formula	system	theory	remark	In 3d chemical shift in binding energy, referenced to the average of all In sites in the defect-free film [eV]
low-density a-InGaZnO4 model with ρ = 5.53 g·cm⁻³	In atom (with a share of the trapped electrons; neighbours O at 2.13, 2.19, 2.20 and 2.31 Å; nearest metal Zn at 2.52 Å; 3.7 Å from the defect) at an O vacancy holding one H (charge -1; as H on metal; the missing O was bonded to 1 In, 2 Ga and 1 Zn; nearest metals Ga at 1.8 Å, In at 2.5 Å, Ga at 2.5 Å, Zn at 2.7 Å and Zn at 2.9 Å)	HSE06 ΔSCF on r²SCAN geometries	not checked against measurements; a learned potential made the glass; it may ionize in a larger cell; metals trap two of the electrons, and in HSE06 such forms are almost never as stable as charge +1; includes a lasting rearrangement of the glass; without the cell's charged background, about 0.2 eV higher per unit of positive charge	-1.35